HSE06 predicts that O on N's site next to interstitial H in wurtzite AlN in P63mc (charge +1, spin 1/2, about Cs symmetry, nucleus: N with 4 Al at 1.87 to 1.90 Å, 2.33 Å from the atom with the most spin, mean of 2 alike) (remark: this charge is never the stable one) has an isotropic ¹⁴N hyperfine coupling a of 8.57 MHz, an axial ¹⁴N hyperfine coupling b (A∥ = a + 2b) of 3.43 MHz, a quadrupole coupling eQVzz/h of ¹⁴N of 0.21 MHz, a field-gradient asymmetry η of 0.17, a net spin on the atom (in its Voronoi cell) of 0.061 electrons and a net s spin on the atom (in its PAW sphere) of 0.004 electrons.
DD-PBE0 on HSE06 geometries predicts that P on Si's site next to interstitial O in β-Si3N4 in P63/m (charge 0, spin 1/2, about Cs symmetry, nucleus: N with 3 Si at 1.74 to 1.75 Å, 2.8 Å from the atom with the most spin, mean of 2 alike) has an isotropic ¹⁴N hyperfine coupling a of 5.82 MHz, an axial ¹⁴N hyperfine coupling b (A∥ = a + 2b) of 3.67 MHz, a quadrupole coupling eQVzz/h of ¹⁴N of -1.89 MHz and a net spin on the atom (in its Voronoi cell) of 0.062 electrons.
PBEsol on HSE06 geometries gives Ga-site Co in α-gallium(III) nitride (charge 0, spin 2, about Cs symmetry, nucleus: N with 3 Ga at 1.94 to 1.95 Å and 1 Co at 1.96 Å, 1.96 Å from the atom with the most spin, mean of 3 alike) (remark: not a gapped ground state in this method) an isotropic ¹⁴N hyperfine coupling a of 6.25 MHz, an axial ¹⁴N hyperfine coupling b (A∥ = a + 2b) of 1.46 MHz, a quadrupole coupling eQVzz/h of ¹⁴N of -0.38 MHz and a net spin on the atom (in its Voronoi cell) of 0.221 electrons.
HSE06 gives Si-site Al in disilicon dinitride oxide (Si2N2O) in #36 (charge +1, spin 1, about C1 symmetry, nucleus: N with 2 Si at 1.76 to 1.77 Å and 1 Al at 1.90 Å, with the most spin, mean of 2 alike) an isotropic ¹⁴N hyperfine coupling a of 12.0 MHz, an axial ¹⁴N hyperfine coupling b (A∥ = a + 2b) of 17.9 MHz, a quadrupole coupling eQVzz/h of ¹⁴N of 4.51 MHz, a field-gradient asymmetry η of 0.37, a net spin on the atom (in its Voronoi cell) of 0.762 electrons and a net s spin on the atom (in its PAW sphere) of 0.018 electrons.